{"compound": "4H-SiC", "space_group": "P63mc", "system": "Ti on Si's site next to interstitial O, 4H polytype, charge -1, spin 1/2, on the quasi-cubic site of Si, about Cs symmetry, nucleus: Si with 4 C at 1.84 to 1.92 Å, 2.96 Å from the atom with the most spin", "method": "HSE06 hybrid DFT", "remark": "this charge is never the stable one; sensitive to the k-mesh", "atomic spin population (Voronoi partitioning) [electrons]": 0.062, "Np↑ − Np↓ in the atom's PAW sphere [electrons]": 0.004, "d-projected spin magnetization within the atom's PAW sphere [electrons]": 0.012}
{"compound": "HfO2", "space_group": "Pca21", "system": "Y on Hf's site next to Zr on Hf's site, charge +1, spin 1, about C1 symmetry, nucleus: Hf with 7 O at 2.05 to 2.21 Å, 4.2 Å from the atom with the most spin", "method": "PBEsol on HSE06 geometries", "remark": "the electron may be partly the host's own", "atomic spin population (Voronoi partitioning) [electrons]": -0.012}
{"compound": "diamond cubic Si", "system": "In–Ni complex (In_Si–Ni_i), charge 0, spin 1/2, about Cs symmetry, nucleus: Si with 4 Si at 2.36 Å, 5.89 Å from the atom with the most spin, mean of 2 alike", "method": "PBEsol on HSE06 geometries", "atomic spin population (Voronoi partitioning) [electrons]": 0.022}